Q: What does HSE give for a V_O–H complex near the Ge(001)/HfO$_2$ interface (0.4 Å deep in a-HfO$_2$ from interface 1 (top (001) surface of Ge)) (remark: one site in one model; one charge is only metastable; the passivant doesn't stay bonded at the defect; includes a wider rearrangement of the stack; this method missed its lab check)?
A: The (+2/+1) charge transition level above the Ge VBM is -0.08 eV, the (+1/0) charge transition level above the Ge VBM is 1.58 eV and the (+1/-1) charge transition level above the Ge VBM is 0.81 eV.

Task: estimate the HSE result for a regular Ge-Ge bond with added O near the interface of nitrided GeO$_2$ on Ge(001) (1.1 Å from interface 2 on the Ge side) (remark: one site in one model; one charge is only metastable; the defect moves or rebonds away from this site; its rebonding leaves an atom further out short of a bond; this method missed its lab check).
Answer: (+2/0) charge transition level above the Ge VBM -0.46 eV